Simulation summary

2H-MoS2 (P63/mmc), Co-for-Mo substitution (Co(Mo))
functional: HSE06
nearest-neighbor Co-S distance (charge state 0): 2.40 Å
Co displacement from the ideal lattice site, charge state 0: 0.08 Å
nearest-neighbor Co-S distance (charge state -1): 2.40 Å
Co displacement from the ideal lattice site, charge state -1: 0.06 Å
nearest-neighbor Co-S distance (charge state -2): 2.39 Å
Co displacement from the ideal lattice site, charge state -2: 0.02 Å

2H-WS2 (P63/mmc), Co at an interstitial site (Co(i))
functional: DD-RSH-CAM
nearest-neighbor Co-S distance (charge state +2): 2.21 Å
nearest-neighbor Co-S distance (charge state +1): 2.18 Å
nearest-neighbor Co-S distance (charge state 0): 2.18 Å

zinc-blende CdS (F-43m), Co-for-Cd substitution (Co(Cd))
functional: HSE06
nearest-neighbor Co-S distance (charge state 0): 2.38 Å
Co displacement from the ideal lattice site, charge state 0: 0.02 Å